Ti6CN2 (P42/mnm) by isotropic Eliashberg theory in r2SCAN -> Tc (isotropic Migdal–Eliashberg) 0.0 K